When a pristine Si–O bond near the a-SiO2/a-InGaZnO4 interface (structural model 2) (2.1 Å into the amorphous SiO2 from interface 1, total charge 0, reaction: Si-O + a free H atom → Si• + H-O) is calculated with RPBE (remark: one path at one site in one model; an end point may not be fully relaxed; the path dips below its end; not checked against measurements), the energy of the final state relative to the neutral site alone and a free H atom is 0.48 eV.